According to DFT-r2SCAN, Al on the W site at the (114)[1-10] symmetric tilt grain boundary in C11b WSi2 (W substitutional site, 2.5 Å off the boundary plane, 1 solute/0.82 nm²) (remark: not checked against measurements) has a segregation energy from substitutional solution in the WSi2 bulk (negative when the solute is bound) of -1.32 eV.